DFT results

compound	space group	method	5d-projected local density of states at the Fermi level per eV per tantalum atom	3d-projected local density of states at the Fermi level per eV per cobalt atom	3d-projected local density of states at the Fermi level per eV per nickel atom
TaCoNi6	P4/mmm	r2SCAN meta-GGA	0.20	1.49	0.65